According to DFT-PBEsol, VSiC2 [#186] has a density of states at the Fermi level of 0.526 states/eV per atom, a shear modulus (Hill average) of 99.51 GPa, a Young's modulus (Hill average) of 258.0 GPa, an elastic constant C11 of 390.0 GPa, an elastic constant C12 of 134.0 GPa and an elastic constant C13 of 124.5 GPa.